DFT results

At the r2SCAN+rVV10 level, GeInSe (space group R-3m) shows a volume of 27.2 Å³ per atom.

According to a search for hops corrected in HSE06 (with a learned potential, which alone relaxed some or all structures), Ag2Cl4Mg (space group Fd-3m) (ion: Mg, by: vacancy, directions: 1) has a Mg vacancy migration barrier along the lowest-energy path (HSE06) of 0.46 eV.